Task: estimate the PBEsol result for orthorhombic TaNb₂HfN₄ (space group #25) (same cell size and shape as TaNb₂VN₄).
Answer: total EPC strength λ 0.216 and electronic mean free path ℓ at room temperature 9.764 nm

Task: estimate the MGGAC result for defect chalcopyrite MnGa₂S₄ ((001) in-plane biaxial strain of -3%).
Answer: total magnetic moment per atom 0.71 μB per atom